First-principles data

Within r2SCAN meta-GGA, CdSnO3 in R-3c (+1% biaxial strain in the (0001) plane) is found to have an atomic volume of 12.5 Å³/atom. Within PET-MAD-S 1.6 (machine-learned potential), Y4Zn4AlPb in P4/m (under biaxial strain of -2.4% in the (100) plane) is found to have an E(ε) − E(0) of 10.53 meV atom⁻¹ and a half-trace of the in-plane stress tensor (compression negative) of -3.304 GPa.